| Compound | Space group | Functional | Result |
|---|---|---|---|
| DyCoC | P4_2/mmc | DFT (r2SCAN) | electrons per atom (filled shells, Dy 5d) 2.1; electrons per atom (filled shells, Co 3d) 7.6; band centre from the Fermi level (filled shells, Co 3d) -2.54 eV; electrons per atom (filled shells, C 2p) 3.4; band centre from the Fermi level (filled shells, C 2p) -3.35 eV |
| SnGeTe3 | P-31m | r2SCAN+rVV10 | interband ε2 (3 eV) 14; interband ε2 (5 eV) 9.3 |
| TiMn2Pt9 | P4/mmm | DFT (r2SCAN) | electrons per atom (filled shells, Ti 3d) 2.8; band centre from the Fermi level (filled shells, Ti 3d) -3.08 eV; electrons per atom (filled shells, Mn 3d) 5.5; band centre from the Fermi level (filled shells, Mn 3d) -2.91 eV; electrons per atom (filled shells, Pt 5d) 9.0; band centre from the Fermi level (filled shells, Pt 5d) -3.60 eV |
| Ag2ZnAl2 | C2/c | DFT (r2SCAN) | interband ε2 (0.5 eV) 50; interband ε2 (0.75 eV) 32; interband ε2 (1 eV) 27; interband ε2 (1.25 eV) 29; interband ε2 (1.5 eV) 39; interband ε2 (2 eV) 38 |
| AgTe2O6 | P-31m | DFT (r2SCAN) | colour CIELAB (L*) 39; colour CIELAB (a*) 6; colour CIELAB (b*) -12; colour CIELAB (C*) 14 |
| KB21H18 | C2 | DFT (r2SCAN) | electrons per atom (filled shells, K 3p) 6.0; band centre from the valence band top (filled shells, K 3p) -11.99 eV; electrons per atom (filled shells, B 2p) 2.4; band centre from the valence band top (filled shells, B 2p) -3.06 eV; electrons per atom (filled shells, H 1s) 0.9; band centre from the valence band top (filled shells, H 1s) -2.48 eV |
| KAlWO5 | C2/c | DFT (r2SCAN) | nearest neighbours (Al–O) 1.78 Å; nearest neighbours (W–O) 1.91 Å; nearest neighbours (K–O) 2.51 Å |
| Li2PtPoO6 | Pnn2 | r2SCAN shifted to the HSE06 gap | refractive index at 589 nm (along a) 2.62; refractive index at 589 nm (along b) 3.56; refractive index at 589 nm (along c) 3.05 |
| Rb2MoSe2S | C2/m | r2SCAN+rVV10 | electron density of states mass 6.3 m_e; effective density of conduction states at 300 K 3.9e+20 per cm³; distance to the next conduction band of its spin 0.00 eV; hole mass 3.0 m_e; hole density of states mass 3.4 m_e; effective density of valence states at 300 K 1.6e+20 per cm³ |
| RbCuBr3 | I4/mmm | r2SCAN+rVV10 | bulk modulus 21 GPa |
| BaPF | Cmcm | DFT (r2SCAN) | width of hyperbolic range 2.14 eV; mean interband ε2 from 800 to 2500 nm 5.2 |
| BaPd | P63/mmc | DFT (r2SCAN) | unscreened plasma energy of free electrons 2.03 eV; least unscreened plasma energy over polarisations 1.95 eV; lowest plasmon 8.23 eV; sunlight absorbed by an opaque piece 56 %; daylight through a 10 nm film 45 %; width of hyperbolic range 0.00 eV |